First-principles data

TiPd3Au2 (#65) was studied in HISS, where its computed band gap equals 0.00 eV.